Simulation summary

According to rev-vdW-DF2, VTa2C3 (space group P-3m1, trigonal) (fixed ZrTa2C3 cell) has a DOS near EF (about ±0.2 eV) of 0.503 states/eV per atom.

At the PBEsol level, TiWTaC (space group P-6m2) shows a DOS near EF (about ±0.2 eV) of 0.771 states/eV per atom.